SevenNet-0 (machine-learned potential) run on CrZr3N4 (R-3m, rhombohedral) finished: softest optical mode frequency at q = 0 (negative if unstable) = 87.16 cm-1